1. Th2RhSi3 (space group Imm2): PBEsol rise of the phonon-limited resistivity with temperature at 300 K 0.37 % per K
2. B2 LiPd: PBEsol rise of the phonon-limited resistivity with temperature at 300 K 0.37 % per K
3. Pd5HgSe (space group P4/mmm): PBEsol rise of the phonon-limited resistivity with temperature at 300 K 0.35 % per K
4. SrAg2 (space group Imma): PBEsol rise of the phonon-limited resistivity with temperature at 300 K 0.34 % per K
5. CsRh2P2 (space group I4/mmm): PBEsol rise of the phonon-limited resistivity with temperature at 300 K 0.39 % per K
6. CeSi5 (space group Immm): PBEsol rise of the phonon-limited resistivity with temperature at 300 K 0.39 % per K
7. MgPtBi (space group F-43m): PBEsol rise of the phonon-limited resistivity with temperature at 300 K 0.35 % per K
8. LaAl (space group Cmcm): PBEsol rise of the phonon-limited resistivity with temperature at 300 K 0.35 % per K